Q: What does a search for hops corrected in HSE06 (with a learned potential, which alone relaxed some or all structures) give for Na2HfS3 in C2/m (ion: Na, by: vacancy, directions: 1)?
A: The HSE06 migration energy for vacancy-mediated Na diffusion along the most favorable pathway is 0.75 eV.